1. trigonal Al$_2$AsGa$_6$Sb$_7$ (P3m1, #156), neutral gallium monovacancy (site 5 of 6), 48-site supercell: DFT (r2SCAN) mean outward shift of the defect site's first shell of neighbours -0.273 Å, largest shift of a host atom 0.305 Å
2. triclinic Al$_9$CoMoRu (P1, #1), neutral aluminum monovacancy (site 4 of 5), 36-site supercell: DFT-PBEsol mean outward shift of the defect site's first shell of neighbours -0.064 Å, largest shift of a host atom 0.287 Å
3. rhombohedral AcCsS$_2$ (R3m, #160), neutral sulfur monovacancy (site 2 of 2), 28-site supercell: DFT (r2SCAN) mean outward shift of the defect site's first shell of neighbours -0.007 Å, largest shift of a host atom 0.048 Å
4. rhombohedral PS$_3$Sc$_8$Te$_3$ (R$\bar{3}$m, #166), neutral scandium monovacancy (next to 3 S), 30-site supercell: DFT (r2SCAN) mean outward shift of the defect site's first shell of neighbours 0.014 Å, largest shift of a host atom 0.140 Å